MgNb2O4 (Pnnm)
functional: r2SCAN+U
theoretical VBM–CBM gap: 1.63 eV

AgAuPa2N4 (R-3m)
functional: HSE06
theoretical VBM–CBM gap: 2.75 eV

Ga2 Lu4 O9 (P21/c)
functional: HSE06
theoretical VBM–CBM gap: 4.99 eV

C1 N2 O3 Si2 (R32)
functional: HSE06
theoretical VBM–CBM gap: 6.18 eV